crystal & symmetry & system & method & result \\
\hline
orthorhombic Pb6Se3Sn2Te5 & Amm2 & +1% biaxial strain in the (001) plane, other dimensions held & GGA-PBEsol & average nearest-neighbor distance 3.084 Å; shortest Se–neighbor distance in the first coordination shell 2.993 Å; longest Se bond length in the first coordination shell 3.175 Å \\
wurtzite aluminum arsenide & P63mc & on the lattice of GaAs & GGA-PBE & average nearest-neighbor distance 2.494 Å; average distance from the Al site to its 4 nearest neighbors 2.497 Å \\
BrClIn2 & - & two-dimensional crystal, +2% biaxial strain in its plane & r²SCAN & average nearest-neighbor distance 2.847 Å; thickness d from the bottommost to the topmost atom 3.433 Å; shortest Cl–neighbor distance in the first coordination shell 2.803 Å; longest Cl bond length in the first coordination shell 3.278 Å \\
trigonal AlC2Nb & P3m1 & on the lattice of AlVC2 & GGA-PBEsol & average nearest-neighbor distance 1.974 Å; avg. 1NN shell distance (Nb site) 2.060 Å \\
trigonal Mo2N3W & P-3m1 & +3% biaxial strain in the (0001) plane, other dimensions held & GGA-PBEsol & average nearest-neighbor distance 2.194 Å; shortest N–neighbor distance in the first coordination shell 2.190 Å; longest N bond length in the first coordination shell 2.223 Å \\
Pb2SSe & - & two-dimensional crystal, +2% biaxial strain in its plane & GGA-PBEsol & average nearest-neighbor distance 2.712 Å; thickness d from the bottommost to the topmost atom 2.759 Å; shortest Se–neighbor distance in the first coordination shell 2.768 Å; longest Se bond length in the first coordination shell 3.127 Å \\
alpha-molybdenum diboride & P6/mmm & +2.25% shear strain between [0001] and [11-20] & r²SCAN & average nearest-neighbor distance 1.958 Å; shortest B–neighbor distance in the first coordination shell 1.743 Å; longest B bond length in the first coordination shell 1.744 Å \\
orthorhombic FeSO4 (ferrous sulfate) & Cmcm & on the lattice of FeSeO4 & GGA-PBEsol & average nearest-neighbor distance 1.685 Å; average distance from the S site to its 2 nearest neighbors 1.489 Å \\
monoclinic C5PbSi5Sn & Pm & on the lattice of GeSi5C5Sn & GGA-PBEsol & average nearest-neighbor distance 1.957 Å; average distance from the Pb site to its 4 nearest neighbors 2.579 Å \\
orthorhombic BiSeBr (bismuth selenobromide) & Pnma & on the lattice of BiSBr & r2SCAN+D3(BJ) & average nearest-neighbor distance 2.834 Å; average distance from the Se site to its 3 nearest neighbors 2.781 Å \\
tetragonal Ba2O6SnTi & P4mm & +3% uniaxial strain along [110], other dimensions held & GGA-PBEsol & average nearest-neighbor distance 2.147 Å; shortest O–neighbor distance in the first coordination shell 1.810 Å; longest O bond length in the first coordination shell 2.136 Å \\
Cs2CdZnO3 & Pc & +3% biaxial strain in the (100) plane, other dimensions held & GGA-PBEsol & average nearest-neighbor distance 2.283 Å; shortest Cs–neighbor distance in the first coordination shell 2.831 Å; longest Cs bond length in the first coordination shell 3.188 Å \\
Pd3Nb2Se8 & Pbam & +2% biaxial strain in the (001) plane, other dimensions held & r²SCAN & average nearest-neighbor distance 2.482 Å; shortest Se–neighbor distance in the first coordination shell 2.453 Å; longest Se bond length in the first coordination shell 2.694 Å \\
orthorhombic GeNiPdSi & Pmc21 & +2% biaxial strain in the (001) plane, other dimensions held & GGA-PBE & average nearest-neighbor distance 2.397 Å; shortest Ni–neighbor distance in the first coordination shell 2.379 Å; longest Ni bond length in the first coordination shell 2.494 Å \\
Cd2PCl & R-3m & on the lattice of Cd2AsCl & GGA-PBE & average nearest-neighbor distance 2.822 Å; average distance from the P site to its 6 nearest neighbors 2.718 Å \\
Hf2SSe3 & - & two-dimensional crystal & GGA-PBEsol & average nearest-neighbor distance 2.600 Å; thickness d from the bottommost to the topmost atom 3.183 Å; unit cell dimension a 7.350 Å; average distance from the Hf site to its 6 nearest neighbors 2.622 Å \\
Ga8P3As5 & R3m & on the lattice of In8P3As5 & GGA-PBEsol & average nearest-neighbor distance 2.575 Å; average distance from the Ga site to its 4 nearest neighbors 2.603 Å \\
monoclinic AlLa2LuO6 & C2/m & +1.6% uniaxial strain along [001], other dimensions held & r²SCAN & average nearest-neighbor distance 2.055 Å; shortest O–neighbor distance in the first coordination shell 1.926 Å; longest O bond length in the first coordination shell 2.405 Å \\
orthorhombic AsBrCaHf & Pmm2 & on the lattice of CaTiAsBr & GGA-PBEsol & average nearest-neighbor distance 2.678 Å; average distance from the Hf site to its 6 nearest neighbors 2.828 Å \\
VNbO4 & P-421m & -2.4% biaxial strain in the (110) plane, other dimensions held & GGA-PBEsol & average nearest-neighbor distance 1.927 Å; shortest Nb–neighbor distance in the first coordination shell 1.937 Å; longest Nb bond length in the first coordination shell 2.028 Å \\
monoclinic Cu2NiPt & C2/m & +3% biaxial strain in the (010) plane, other dimensions held & GGA-PBE & average nearest-neighbor distance 2.624 Å; shortest Ni–neighbor distance in the first coordination shell 2.629 Å; longest Ni bond length in the first coordination shell 2.709 Å \\
dhcp aluminum & - & +3% biaxial strain in the (0001) plane, other dimensions held & GGA-PBEsol & average nearest-neighbor distance 2.877 Å; shortest Al–neighbor distance in the first coordination shell 2.877 Å; longest Al bond length in the first coordination shell 2.922 Å \\
GaInSe2 & - & two-dimensional crystal, +1.6% uniaxial strain in its plane, at right angles to a shortest lattice vector, other dimensions held & GGA-PBE & average nearest-neighbor distance 2.597 Å; thickness d from the bottommost to the topmost atom 5.095 Å; shortest In–neighbor distance in the first coordination shell 2.646 Å; longest In bond length in the first coordination shell 2.653 Å \\
rhombohedral LaO6Pb2Ta & R-3 & +2.4% shear strain between [11-20] and [0001] & GGA-PBE & average nearest-neighbor distance 2.167 Å; shortest Ta–neighbor distance in the first coordination shell 2.011 Å; longest Ta bond length in the first coordination shell 2.027 Å \\